CrTiSr₂O₆ in Fm3̄m was studied in TASK, where its density of states within about 0.4 eV of the Fermi energy equals 0.297 states/eV per atom, its spin polarisation near the Fermi level equals 99.87 % and its maximum atom-resolved spin moment equals 2.238 μB.

AgS₂ in Pa3̄ was studied in DFT (LDA), where its density of states within about 0.4 eV of the Fermi energy equals 0.467 states/eV per atom.

Al₉CoMo₂ in P1 was studied in DFT (PBEsol), where its density of states within about 0.4 eV of the Fermi energy equals 0.512 states/eV per atom.

Within hybrid DFT (HSE06), substitutional Ca on the Sr site (Ca(Sr)) in RhSrBaGe in R3m (sublattice concentration 1/7) is found to have a density of states within about 0.4 eV of the Fermi energy of 0.770 states/eV per atom.

Ta4FeZn in P4/mcc was studied in optPBE-vdW, where its density of states within about 0.4 eV of the Fermi energy equals 1.070 states/eV per atom.

InCu₆Au in P6̄m2 was studied in DFT (r2SCAN), where its density of states within about 0.4 eV of the Fermi energy equals 0.257 states/eV per atom.

Within DFT (PBEsol), a neutral Pd-on-As antisite in BaLaPd2As2 in P-3m1 (24-atom cell) is found to have a density of states within about 0.4 eV of the Fermi energy of 0.437 states/eV per atom.

Within r2SCAN+SOC, AgMg₂BaSi in I4mm is found to have a density of states within about 0.4 eV of the Fermi energy of 0.419 states/eV per atom.

Within DFT (LDA), substitutional Sb on the Sn site (Sb(Sn)) in SnGa₂Ti₅ in Fmmm (sublattice concentration 1/4) is found to have a density of states within about 0.4 eV of the Fermi energy of 1.286 states/eV per atom.

A neutral Pd vacancy (site 3 of 5) in NbPd14Zn in P4/mmm (32-atom cell) was studied in r2SCAN+D3(BJ)-ATM, where its density of states within about 0.4 eV of the Fermi energy equals 0.939 states/eV per atom.

Within DFT (r2SCAN), substitutional B on the C site (B(C)) (site 3 of 3) in NbHf₄C₅ in R3̄m (sublattice concentration 1/20) is found to have a density of states within about 0.4 eV of the Fermi energy of 0.189 states/eV per atom.

Neutral Ni on the Mo site (Ni(Mo)) in Ni₇Mo in Fm3̄m (supercell of 32 atoms) was studied in hybrid DFT (HSE06), where its density of states within about 0.4 eV of the Fermi energy equals 0.452 states/eV per atom, its spin polarisation near the Fermi level equals -2.05 %, its total magnetic moment per cell equals 20.92 μB and its maximum atom-resolved spin moment equals 1.239 μB.

A neutral W vacancy (V(W)) (site 2 of 8) in W₈NbTa₃ in P3m1 (supercell of 36 atoms) was studied in SCAN, where its density of states within about 0.4 eV of the Fermi energy equals 0.577 states/eV per atom.

In₄Au₃La in P4/mmm was studied in HSEsol, where its density of states within about 0.4 eV of the Fermi energy equals 0.350 states/eV per atom.

Within DFT (r2SCAN), a neutral N interstitial in TiCuAl4 in I4/mmm (24-atom cell) is found to have a density of states within about 0.4 eV of the Fermi energy of 0.434 states/eV per atom.

Within WC, substitutional Lu on the In site (Lu(In)) in InPd₃ in Pm3̄m (sublattice concentration 1/8) is found to have a density of states within about 0.4 eV of the Fermi energy of 0.747 states/eV per atom.

Within BEEF-vdW, substitutional Rh on the Co site (Rh(Co)) (next to 5 Hf and 2 Zr) in Co₂ZrHf₃ in Pmc2₁ (sublattice concentration 1/8) is found to have a density of states within about 0.4 eV of the Fermi energy of 0.804 states/eV per atom.

Al₄N₂PAs in P3m1 was studied in DFT (r2SCAN), where its density of states within about 0.4 eV of the Fermi energy equals 0.034 states/eV per atom.

Within vdW-DF-cx, substitutional I on the S site (I(S)) (next to 1 Ca and 3 Mo) in Chevrel phase Mo₆CaS₈ (doped with 12.5% iodine) is found to have a density of states within about 0.4 eV of the Fermi energy of 0.422 states/eV per atom.

Within hybrid DFT (HSE06), Li substituting for Pd (site 1 of 3) in Ca3La3Pd4 in C2 (1 in 12) is found to have a density of states within about 0.4 eV of the Fermi energy of 0.633 states/eV per atom.

Substitutional Cd (Cd(Au)) in Au in I4/mmm (sublattice concentration 1/36) was studied in DFT (r2SCAN), where its density of states within about 0.4 eV of the Fermi energy equals 0.265 states/eV per atom.

Within hybrid DFT (HSE06), CuLaMg₄ in P6̄2m is found to have a density of states within about 0.4 eV of the Fermi energy of 0.502 states/eV per atom.

Within DFT (r2SCAN), Zr2RuGa3 in P63/mmc is found to have a density of states within about 0.4 eV of the Fermi energy of 0.657 states/eV per atom.

Neutral B at an interstitial site (Bᵢ) in In₃ZnBa in I4mm (supercell of 25 atoms) was studied in DFT (PBEsol), where its density of states within about 0.4 eV of the Fermi energy equals 0.330 states/eV per atom.

A neutral O vacancy (V(O)) in AlZrSr₂O₆ in Fm3̄m (supercell of 30 atoms) was studied in HISS, where its density of states within about 0.4 eV of the Fermi energy equals 0.246 states/eV per atom.

A neutral B interstitial in Sc5Ir6Sn in C2/m (24-atom cell) was studied in optB88-vdW, where its density of states within about 0.4 eV of the Fermi energy equals 0.376 states/eV per atom.

Neutral In on the Cr site (In(Cr)) in In₂CrSe₄ in Imma (supercell of 28 atoms) was studied in hybrid DFT (HSE06), where its density of states within about 0.4 eV of the Fermi energy equals 0.178 states/eV per atom, its spin polarisation near the Fermi level equals 14.79 %, its total magnetic moment per cell equals 11.85 μB and its maximum atom-resolved spin moment equals 3.692 μB.

Pd₂PtHf in P4/mmm was studied in hybrid DFT (HSE06), where its density of states within about 0.4 eV of the Fermi energy equals 0.189 states/eV per atom.

Within DFT (LDA), substitutional vanadium on the Ti site in AlTiN in I4̄m2 (sublattice concentration 1/10) is found to have a density of states within about 0.4 eV of the Fermi energy of 0.533 states/eV per atom.

Within BEEF-vdW, substitutional Ni on the Co site (Ni(Co)) (12-fold site) in Co₇Ti₄Ge₃Si₃ in R3m (sublattice concentration 1/14) is found to have a density of states within about 0.4 eV of the Fermi energy of 0.773 states/eV per atom.

Within OFR2, Ti3Nb13 in Amm2 is found to have a density of states within about 0.4 eV of the Fermi energy of 1.518 states/eV per atom.

A neutral Si vacancy (V(Si)) (site 2 of 3) in ZnRh₃La₂Si₄ in P4̄m2 (supercell of 40 atoms) was studied in DFT (PBEsol), where its density of states within about 0.4 eV of the Fermi energy equals 0.640 states/eV per atom.